A substitutional In impurity at the Hf site (InHf) in ferroelectric orthorhombic HfO₂ was studied in DFT-HSE06, where its metastable transition level above valence band (-1/-2) equals 6.03 eV and its metastable transition level below conduction band (-1/-2) equals 0.05 eV.
Within DFT-HSE06, the H-H pair (Hᵢ–Hᵢ) in monoclinic ZrO₂ is found to have a metastable transition level above valence band (+2/+1) of 4.88 eV, a metastable transition level below conduction band (+2/+1) of 0.32 eV, a metastable transition level above valence band (+1/0) of 2.12 eV, a metastable transition level below conduction band (+1/0) of 3.09 eV, a metastable transition level above valence band (-1/-2) of 3.37 eV and a metastable transition level below conduction band (-1/-2) of 1.84 eV.
Within DFT-r2SCAN, interstitial H next to interstitial H in alpha-Al2O3 (R-3c) is found to have a metastable transition level above valence band (+2/+1) of 5.27 eV, a metastable transition level above valence band (+1/0) of 1.14 eV and a metastable transition level above valence band (-1/-2) of 4.44 eV.